formula, symmetry, system, method, remark, result
SiC, P6_3mc, "(10-10) cleavage, wurtzite structure, cut between atomic planes 1.77 Å apart, with Si and C outermost on both sides", DFT-r2SCAN, not checked against measurements, "relaxed W_sep (1×1 cell, total for the two surfaces) 5.23 J/m2; rigid decohesion energy (sum over both surfaces, no relaxation) 6.73 J/m2; σ_max of the rigid traction–separation curve 54.7 GPa; opening displacement at peak traction 0.52 Å; unrelaxed cleavage energy per broken bond 3.26 eV"
third intermediate in the aqueous cleavage of the Si-O bond of Si(CH2CH2CF3)(OH)2-OSiH3 (a cluster model of a low-k film or a silane's monolayer) by HF with H3O⁺, -, "3 further explicit waters, etchant at 1 mol/L, its parts already together, associative path; at this point: adduct", B3LYP-D4/C-PCM, -, Si(central)–O(leaving) bond length 2.084 Å; Si-F bond length (entering group) 1.687 Å; bond angle between the newly attached and departing groups 175 deg